Computed values

According to PET-OMat-S+D3(BJ) (machine-learned potential), ordered Hf<sub>0.25</sub>Ti<sub>0.75</sub>O<sub>2</sub> (C2/m, No. 12) (uniaxial strain ∥ [001]: -1.5%) has a volume of 11 Å³ per atom.
According to MACE-MPA-0 (machine-learned potential), NbSi3C4 (P-4m2) has a volume of 11 Å³ per atom.
According to PBE+D3(BJ), tetradymite-type Sb2SeTe2 (R-3m) (+1.6% biaxial strain in the (0001) plane, other dimensions held) has a lowest optical phonon at the zone centre (negative if imaginary) of 46.98 cm⁻¹.
According to Stillinger-Weber (force field), ordered Cd<sub>0.5</sub>Zn<sub>0.5</sub>Te (R3m, No. 160) has a volume of 31 Å³ per atom.